Computed values

B2 IrAl (space group Pm-3m); r2SCAN; density: 13.58 g/cm³; energy above competing phases: -132 meV/atom; cohesive energy: 6.40 eV/atom; states at Fermi level: 0.18 per eV per atom [experiment: density 13.709 g/cm³ (X-ray)]
ClCu₃GeS₃ (space group R3m, rhombohedral); r2SCAN; volume: 19.4 Å³ per atom